Simulation summary

PBEsol predicts that the (110) facet of boron nitride (BN) (F4̄3m) (9.0 Å slab) (remark: doubtful: it includes the strain energy of another functional's geometry) has a surface energy of 3.1 J/m².
PBEsol predicts that the (10-10) surface of HfSi (P63/mmc) (13.0 Å film) (remark: doubtful) has a density of states within about 0.2 eV of the Fermi level of 0.275 states/eV per atom.